Simulation summary

With r2SCAN+rVV10 with HSE06 band edges, we obtain for the point defect F_i in cubic ordered In0.75Al0.25As in P-43m (an ordered alloy, with the pure elements as reservoirs) (remark: a lower state may be missing; not checked against measurements) an energy of defect formation with the Fermi level at the gap centre of -3.02 eV and a most stable charge state with the Fermi level at midgap of -1 e. With HSE06 hybrid DFT, we obtain for the point defect Cd_C in cubic diamond (C) (with the pure elements as reservoirs) (remark: not checked against measurements) an energy of defect formation with the Fermi level at the gap centre of 15.88 eV, a most stable charge state with the Fermi level at midgap of -1 e, an E_form at the VBM (q = +1) of 14.40 eV, an E_form at the VBM (q = 0) of 16.02 eV and an E_form at the VBM (q = -1) of 18.53 eV. Calculations on the point defect Ta_i in zinc-blende CdS in F-43m (with the pure elements as reservoirs) with rev-vdW-DF2 with HSE06 band edges (remark: a lower state may be missing; an unsure finite-size correction; not checked against measurements) yield an energy of defect formation with the Fermi level at the gap centre of 2.39 eV and a most stable charge state with the Fermi level at midgap of 3 e. With r2SCAN with HSE06 band edges, we obtain for Sb on Ga's site in CuAu-ordered GaAlAs2 in P-4m2 (an ordered alloy, with the pure elements as reservoirs) (remark: not checked against measurements) an energy of defect formation with the Fermi level at the gap centre of 2.47 eV and a most stable charge state with the Fermi level at midgap of 1 e. Calculations on Ru on W's site in 2H-WSe2 in P63/mmc (with the pure elements as reservoirs) with rev-vdW-DF2 with HSE06 band edges (remark: not checked against measurements) yield an energy of defect formation with the Fermi level at the gap centre of 1.98 eV and a most stable charge state with the Fermi level at midgap of 0.00 e. Calculations on the point defect Zn_i in hafnon (HfSiO4) (with the pure elements as reservoirs) with r2SCAN with HSE06 band edges (remark: a lower state may be missing; not checked against measurements) yield an energy of defect formation with the Fermi level at the gap centre of 3.27 eV and a most stable charge state with the Fermi level at midgap of 2 e. Calculations on the point defect Cl_O in rutile SnO2 (with the pure elements as reservoirs) with HSE06 hybrid DFT (remark: not checked against measurements) yield an energy of defect formation with the Fermi level at the gap centre of 2.29 eV, a most stable charge state with the Fermi level at midgap of 1 e and an E_form at the VBM (q = +1) of 0.86 eV. With rev-vdW-DF2 with HSE06 band edges, we obtain for As on N's site in wurtzite AlN in P63mc (with the pure elements as reservoirs) (remark: not checked against measurements) an energy of defect formation with the Fermi level at the gap centre of 5.76 eV and a most stable charge state with the Fermi level at midgap of 0.00 e. With r2SCAN with HSE06 band edges, we obtain for the point defect Gd_Hf in t-HfO2 (with the pure elements as reservoirs) (remark: the guest's 4f shell is frozen; not checked against measurements) an energy of defect formation with the Fermi level at the gap centre of 0.69 eV and a most stable charge state with the Fermi level at midgap of -1 e. Calculations on Zr on Nb's site in B-Nb2O5 in C2/c (with the pure elements as reservoirs) with rev-vdW-DF2 with HSE06 band edges (remark: not checked against measurements) yield an energy of defect formation with the Fermi level at the gap centre of -0.60 eV and a most stable charge state with the Fermi level at midgap of -1 e. With HSE06 hybrid DFT, we obtain for the point defect Si_i in trigonal Te (with the pure elements as reservoirs) (remark: an unsure finite-size correction; a lower state may be missing; not checked against measurements) an energy of defect formation with the Fermi level at the gap centre of 2.01 eV, a most stable charge state with the Fermi level at midgap of 0.00 e, an E_form at the VBM (q = +2) of 1.65 eV, an E_form at the VBM (q = +1) of 1.79 eV, an E_form at the VBM (q = 0) of 2.01 eV and an E_form at the VBM (q = -2) of 3.36 eV. With rev-vdW-DF2 with HSE06 band edges, we obtain for the point defect Ag_i in c-Si (with the pure elements as reservoirs) (remark: a lower state may be missing; not checked against measurements) an energy of defect formation with the Fermi level at the gap centre of 2.40 eV and a most stable charge state with the Fermi level at midgap of 1 e. Calculations on the point defect H_i in rhombohedral LaAlO3 (with the pure elements as reservoirs) with rev-vdW-DF2 with HSE06 band edges (remark: a lower state may be missing; not checked against measurements) yield an energy of defect formation with the Fermi level at the gap centre of 1.20 eV and a most stable charge state with the Fermi level at midgap of 1 e. With HSE06 hybrid DFT, we obtain for the point defect B_F in rhombohedral YOF in R-3m (with the pure elements as reservoirs) (remark: not checked against measurements) an energy of defect formation with the Fermi level at the gap centre of 6.16 eV, a most stable charge state with the Fermi level at midgap of 4 e, an E_form at the VBM (q = +4) of -7.09 eV, an E_form at the VBM (q = +2) of 1.31 eV, an E_form at the VBM (q = +1) of 5.88 eV and an E_form at the VBM (q = 0) of 10.69 eV. With rev-vdW-DF2 with HSE06 band edges, we obtain for the point defect Au_i in monoclinic ZrO2 in P2_1/c (with the pure elements as reservoirs) (remark: a lower state may be missing; not checked against measurements) an energy of defect formation with the Fermi level at the gap centre of 4.97 eV and a most stable charge state with the Fermi level at midgap of 1 e. With rev-vdW-DF2 with HSE06 band edges, we obtain for the point defect Mg_i in hexagonal GaN (with the pure elements as reservoirs) (remark: a lower state may be missing; not checked against measurements) an energy of defect formation with the Fermi level at the gap centre of 2.36 eV and a most stable charge state with the Fermi level at midgap of 2 e. With HSE06 hybrid DFT, we obtain for the point defect Ru_Al in sapphire (Al2O3) (with the pure elements as reservoirs) (remark: a hybrid suits this metal reservoir poorly; not checked against measurements) an energy of defect formation with the Fermi level at the gap centre of 6.39 eV, a most stable charge state with the Fermi level at midgap of 0.00 e, an E_form at the VBM (q = +2) of 2.32 eV, an E_form at the VBM (q = +1) of 3.71 eV, an E_form at the VBM (q = 0) of 6.39 eV and an E_form at the VBM (q = -1) of 10.75 eV. With HSE06 hybrid DFT, we obtain for the point defect C_i in molybdenite (MoS2) in P6_3/mmc (with the pure elements as reservoirs) (remark: a lower state may be missing; not checked against measurements) an energy of defect formation with the Fermi level at the gap centre of 3.91 eV, a most stable charge state with the Fermi level at midgap of 0.00 e, an E_form at the VBM (q = 0) of 3.91 eV, an E_form at the VBM (q = -1) of 4.66 eV and an E_form at the VBM (q = -2) of 5.82 eV. Calculations on Er on Y's site in cubic Y2O3 in Ia-3 (on the 24d site with 6 O neighbours at a mean 2.28 Å, with the pure elements as reservoirs) with HSE06 hybrid DFT (remark: a hybrid suits this metal reservoir poorly; the guest's 4f shell is frozen; not checked against measurements) yield an energy of defect formation with the Fermi level at the gap centre of 0.19 eV, a most stable charge state with the Fermi level at midgap of 0.00 e and an E_form at the VBM (q = 0) of 0.19 eV. Calculations on the point defect Ag_Ga in zinc-blende GaAs in F-43m (with the pure elements as reservoirs) with r2SCAN with HSE06 band edges (remark: not checked against measurements) yield an energy of defect formation with the Fermi level at the gap centre of 2.35 eV and a most stable charge state with the Fermi level at midgap of -2 e. Calculations on Co on Si's site in Si2ON2 in Cmc21 (with the pure elements as reservoirs) with HSE06 hybrid DFT (remark: a hybrid suits this metal reservoir poorly; not checked against measurements) yield an energy of defect formation with the Fermi level at the gap centre of 4.26 eV, a most stable charge state with the Fermi level at midgap of -1 e, an E_form at the VBM (q = +1) of 6.12 eV, an E_form at the VBM (q = 0) of 6.25 eV, an E_form at the VBM (q = -1) of 7.56 eV and an E_form at the VBM (q = -2) of 11.09 eV. Calculations on the point defect Sb_C in monoclinic B4C in Cm (on the 2a site with 6 B neighbours at a mean 1.74 Å, with the pure elements as reservoirs) with rev-vdW-DF2 with HSE06 band edges (remark: not converged with the cell's size; not checked against measurements) yield an energy of defect formation with the Fermi level at the gap centre of 6.45 eV and a most stable charge state with the Fermi level at midgap of 1 e. Calculations on the point defect W_i in monoclinic As2Se3 in C2/m (with the pure elements as reservoirs) with r2SCAN+rVV10 with HSE06 band edges (remark: a lower state may be missing; not checked against measurements) yield an energy of defect formation with the Fermi level at the gap centre of 1.68 eV and a most stable charge state with the Fermi level at midgap of 2 e. Calculations on B on Al's site in ScAl7N8 in Cm (an ordered alloy, on the 4b site with 4 N neighbours at a mean 1.89 Å, with the pure elements as reservoirs) with rev-vdW-DF2 with HSE06 band edges (remark: not checked against measurements) yield an energy of defect formation with the Fermi level at the gap centre of 2.19 eV and a most stable charge state with the Fermi level at midgap of 0.00 e. With HSE06 hybrid DFT, we obtain for the point defect H_i in MgAl2O4 spinel (with the pure elements as reservoirs) (remark: a lower state may be missing; not checked against measurements) an energy of defect formation with the Fermi level at the gap centre of 1.44 eV, a most stable charge state with the Fermi level at midgap of 1 e, an E_form at the VBM (q = +1) of -2.15 eV and an E_form at the VBM (q = -1) of 8.01 eV. With r2SCAN with HSE06 band edges, we obtain for the point defect F_i in tetragonal perovskite PbTiO3 (with the pure elements as reservoirs) (remark: a lower state may be missing; not checked against measurements) an energy of defect formation with the Fermi level at the gap centre of -1.11 eV and a most stable charge state with the Fermi level at midgap of -1 e. Calculations on the point defect Ta_Ti in rutile TiO2 (with the pure elements as reservoirs) with rev-vdW-DF2 with HSE06 band edges (remark: not checked against measurements) yield an energy of defect formation with the Fermi level at the gap centre of -0.42 eV and a most stable charge state with the Fermi level at midgap of 1 e. With r2SCAN with HSE06 band edges, we obtain for the point defect O_N in monoclinic Al7BN8 in Cm (an ordered alloy, on the 2a site with 1 B + 3 Al neighbours at a mean 1.83 Å, with the pure elements as reservoirs) (remark: a lower state may be missing; not checked against measurements) an energy of defect formation with the Fermi level at the gap centre of -3.01 eV and a most stable charge state with the Fermi level at midgap of 1 e. Calculations on the point defect H_i in C-type Sc2O3 (with the pure elements as reservoirs) with rev-vdW-DF2 with HSE06 band edges (remark: a lower state may be missing; not checked against measurements) yield an energy of defect formation with the Fermi level at the gap centre of 0.35 eV and a most stable charge state with the Fermi level at midgap of 1 e. With HSE06 hybrid DFT, we obtain for the point defect Co_Si in tetragonal ordered Ge0.25Si0.75 in P-4m2 (an ordered alloy, on the 1c site with 4 Si neighbours at a mean 2.36 Å, with the pure elements as reservoirs) (remark: a hybrid suits this metal reservoir poorly; not checked against measurements) an energy of defect formation with the Fermi level at the gap centre of 2.08 eV, a most stable charge state with the Fermi level at midgap of 0.00 e, an E_form at the VBM (q = +1) of 2.02 eV, an E_form at the VBM (q = 0) of 2.08 eV, an E_form at the VBM (q = -1) of 2.55 eV and an E_form at the VBM (q = -2) of 3.27 eV. Calculations on B on P's site in zinc-blende InP in F-43m (with the pure elements as reservoirs) with HSE06 hybrid DFT (remark: not checked against measurements) yield an energy of defect formation with the Fermi level at the gap centre of 3.54 eV, a most stable charge state with the Fermi level at midgap of -2 e, an E_form at the VBM (q = 0) of 4.06 eV, an E_form at the VBM (q = -1) of 4.37 eV and an E_form at the VBM (q = -2) of 4.95 eV. With rev-vdW-DF2 with HSE06 band edges, we obtain for interstitial O in beta-MoSi2 in P6222 (with the pure elements as reservoirs) (remark: an unsure finite-size correction; a lower state may be missing; not checked against measurements) an energy of defect formation with the Fermi level at the gap centre of 0.63 eV and a most stable charge state with the Fermi level at midgap of 0.00 e.